First-principles data

At the HSE06 hybrid DFT level, AlAg (Pmma) (remark: doubtful) shows a mean Fermi velocity of 8.976 10⁵ m/s. At the r2SCAN meta-GGA level, HfZrS$_{3}$Te (P3m1) shows a density of states within about 0.2 eV of the Fermi level of 0.239 states/eV per atom. At the GGA-PBEsol level, HfFe$_{2}$Al (Pm-3m) shows a density of 9.997 g/cm³, a mean distance to the nearest neighbour of 2.534 Å and a lattice constant a of 5.951 Å. At the r2SCAN+D3(BJ) level, AuCl3 (P21/c) (+3% biaxial strain in the (001) plane, other dimensions held) shows an electron effective mass of 2.26 electron masses.